Simulation summary

With rev-vdW-DF2//r2SCAN+rVV10, we obtain for the reaction O-AlMe2* + O3 → O-AlMe(CH2-OOOH)* (oxidant's insertion; following O-H* + AlMe3 → O-AlMe2* + CH4; the grafted Al is bonded to one O and one OH of the surface) on hydroxylated α-cristobalite SiO2(101) with 4.9 single silanols per nm² (surface cell area 1.63 nm²) (remark: not checked against measurements; a lower path may exist; one determinant describes ozone poorly) an activation energy from the adsorbed state of 0.78 eV, a saddle-point energy relative to the separated reactants of 0.35 eV and a reverse barrier of 2.03 eV. With LAK on r2SCAN geometries, we obtain for an O atom (bonded to 2 In and 1 Ga; 3.44 Å from the defect) at an O vacancy (charge 0; the missing O was bonded to 2 In and 1 Ga; nearest metals In at 1.7 Å, In at 2.1 Å, Ga at 2.4 Å, Ga at 3.1 Å and Ga at 3.4 Å) in melt-quenched amorphous InGaZnO4 (quench rate 270 K/ps) (remark: such values missed their lab check; a learned potential made the glass; the structure isn't a minimum in HSE06) a ¹⁷O quadrupolar coupling constant C_Q of 5.30 MHz.